{"compound": "monoclinic ordered AlP0.4As0.6", "space_group": "Cm, no. 8", "method": "PET-MAD-S 1.6 (machine-learned potential)", "formation energy [eV/atom]": -0.7}
{"compound": "monoclinic YLuSi2O7", "space_group": "C2, no. 5", "method": "r²SCAN", "remark": "doubtful: it includes the strain energy of another functional's geometry", "formation energy [eV/atom]": -3.5}
{"compound": "hexagonal Hf3Ti2MoN6", "space_group": "P-62m, no. 189", "method": "PBE", "remark": "doubtful: it includes the strain energy of another functional's geometry", "formation energy [eV/atom]": -1.5}
{"compound": "monoclinic InAl2N3", "space_group": "Cm, no. 8", "method": "LDA", "formation energy [eV/atom]": -1.2}
{"compound": "hexagonal Zr2VRe3", "space_group": "P63/mmc, no. 194", "method": "SevenNet-l3i5 (machine-learned potential)", "formation energy [eV/atom]": -0.4}
{"compound": "Mo3S4Te2", "space_group": "Cm", "system": "sheet, 1 layer", "method": "MACE-MPA-0+D3(BJ) (machine-learned potential)", "formation energy [eV/atom]": -0.6}
{"compound": "orthorhombic ordered Sn0.5Ge0.5Se", "space_group": "Pmc21, no. 26", "method": "LDA", "remark": "doubtful: it includes the strain energy of another functional's geometry", "formation energy [eV/atom]": -0.3}
{"compound": "trigonal ZrCo6Si4Ge2", "space_group": "P3m1, no. 156", "method": "PET-OMat-S (machine-learned potential)", "formation energy [eV/atom]": -0.5}